Compound & Space group & Method & Remark & Energy relative to the composition-weighted average of Pt$_3$Ga and Pd$_3$Ga in their Pm$\bar{3}$m forms [meV per atom] \\
\hline
Pd$_3$Pt$_3$Ga$_2$ & Fmmm & WC & doubtful: it includes the strain energy of another functional's geometry & -3.973 \\